1. Lu2PdPtSi2 [Pc]: r2SCAN meta-GGA mean distance from Pt to its 3 nearest neighbours 2.349 Å, mean distance from Pd to its 3 nearest neighbours 2.353 Å